DFT results

DFT-HSE06 gives YRh2Sn (space group P63/mmc) an electronic density of states near the Fermi level (within about 0.2 eV) of 0.508 states/eV per atom.
DFT-r2SCAN predicts that carbon at the nitrogen position (site 2 of 4) in Ga6AlN7 (space group I-4m2) (7.14% C) has a lattice parameter a of 3.164 Å, a c lattice constant of 31.70 Å, a ⟨d⟩ from the doped site to its 4 NNs of 1.975 Å and a relative change in volume per atom of 0.869 %.
r2SCAN+D4 gives neutral antisite iodine on the bromine sublattice (2-fold site) in Zn3AsBr2I (space group Pm) (28-atom cell, from the pure elements) an energy of formation of 0.5 eV.
BEEF-vdW predicts that ScSbSe3 (space group P21/m) has an atomic volume of 29 Å³/atom.
DFT-PBEsol gives the (0 0 1) surface of ErCoSi2 (space group Cmcm) (3.9 Å film) a γ_surf of 1.7 J/m2.
DFT-HSE06 predicts that S substituting for O (2-fold site) in SrAl2Ge2O8 (space group P-3) (1 in 24) (remark: doubtful: it includes the strain energy of another functional's geometry) has a substitution energy of 3.8 eV.
DFT (LDA) gives the (0001) surface of D019 trinickel aluminide (8.1 Å film) a workfunction of 5.2 eV.
DFT-PBEsol gives a neutral silver vacancy defect in a sheet of AgBrCl (36-atom cell) (remark: doubtful) a workfunction of 6.2 eV.
vdW-DF3-opt1 predicts that chlorine at the carbon position in Ti2GaC MAX phase (1 in 8) has an electronic density of states near the Fermi level (within about 0.4 eV) of 0.444 states/eV per atom.
MACE-MPA-0+D3(BJ) (machine-learned potential) gives a neutral oxygen interstitial in Na3Ba3SbBi2 (space group P31m) (27-atom cell, from the pure elements) an energy of formation of -2.9 eV.
DFT-r2SCAN predicts that TaMoSi (space group P-62m) has an electronic density of states near the Fermi level (within about 0.2 eV) of 0.321 states/eV per atom.
DFT-r2SCAN predicts that La2Pt8NiPd (space group P-6m2) has an atomic volume of 18 Å³/atom.